Calculations on barium zinc silicide (BaZn2Si2) in I4/mmm, No. 139 with r²SCAN yield a magnetic moment of 0.00 μB per atom.

Calculations on K3PO4 in P213, No. 198 with r²SCAN yield a magnetic moment of 0.00 μB per atom.

Calculations on calcium cadmium oxide (Ca9CdO10) in Cmmm, No. 65 with r²SCAN yield a magnetic moment of 0.00 μB per atom.

Calculations on tin boride (SnB6) in P-3m1, No. 164 with r²SCAN yield a magnetic moment of 0.00 μB per atom.

With r²SCAN, we obtain for MgP2 in Pna21 a magnetic moment of 0.00 μB per atom.

Calculations on Zr2MoAl3 in P63/mmc with r²SCAN yield a magnetic moment of 0.14 μB per atom.

Calculations on the Pr-Ni-Pb compound Pr2Ni2Pb in Cmmm, No. 65 with r²SCAN (remark: 4f moments left out) yield a magnetic moment of 0.00 μB per atom.

With r2SCAN+rVV10, we obtain for NiPtSiP2Se in Pca21, No. 29 a magnetic moment of 0.00 μB per atom.